DFT results

Compound & Space group & Case & Theory & Remark & Result \\
\hline
tetragonal RuRhCo2Al4 & I4/mmm, #139 & +1.5% biaxial strain parallel to (001), zero out-of-plane strain & SevenNet-l3i5 (machine-learned potential) & - & energy relative to the unstrained structure 7.593 meV per atom; mean in-plane stress σ∥ (positive = tensile) 6.131 GPa \\
Ni2Ge & P4/nmm & +1% biaxial strain in the (001) plane & MACE-MPA-0 (machine-learned potential) & - & energy relative to the unstrained structure 1.802 meV per atom; mean in-plane stress σ∥ (positive = tensile) 2.269 GPa \\
monoclinic K2Ga2As3 & P2_1/c, #14 & +0.75% axial strain in the [100] direction & PET-OMAD-S (machine-learned potential) & - & energy relative to the unstrained structure 0.264 meV per atom; uniaxial stress σ (positive in tension) 0.435 GPa \\
Y2AgCd & P4/mmm & +3.6% biaxial strain in the (001) plane & BLYP & doubtful & energy relative to the unstrained structure 14.28 meV per atom \\